DFT results

Crystal	Space group	Theory	Resistivity times mean free path along worst axis [×10⁻¹⁶ Ω m²]
Zn6MgSr2	P-3m1	r2SCAN meta-GGA	16.0
CuIn	C2/m	r2SCAN meta-GGA	15.0
Ga8RhY2	P4/mmm	r2SCAN meta-GGA	26.1
Pt2Mg3Ba2	C2/m	r2SCAN meta-GGA	33.2
ordered Mg3In0.8Al0.2	P4/mmm	r2SCAN meta-GGA	11.2
In3Rh4Y2	Cmce	r2SCAN meta-GGA	33.5
AuCu2Pt	P4/mmm	r2SCAN meta-GGA	11.9
PdMg2Si	P63/mmc	r2SCAN meta-GGA	28.8